DFT results

| Formula | Case | Method | Remark | Minimum interatomic separation R_min in a collision at 1 eV [Å] | Minimum interatomic separation R_min in a collision at 3 eV [Å] | Minimum interatomic separation R_min in a collision at 10 eV [Å] | Minimum interatomic separation R_min in a collision at 30 eV [Å] | Minimum interatomic separation R_min in a collision at 100 eV [Å] | Minimum interatomic separation R_min in a collision at 300 eV [Å] |
|---|---|---|---|---|---|---|---|---|---|
| sodium–barium neutral-atom pair in isolation | lowest electronic state found, head-on collision, by centre-of-mass energy | scalar-relativistic ωB97M-V | not checked against measurements | 2.705 | 2.207 | 1.751 | 1.391 | 1.023 | 0.770 |
| manganese–antimony neutral-atom pair in isolation | lowest electronic state found, head-on collision, by centre-of-mass energy | scalar-relativistic ωB97M-V | not checked against measurements | 2.057 | 1.903 | 1.666 | 1.409 | 1.120 | 0.859 |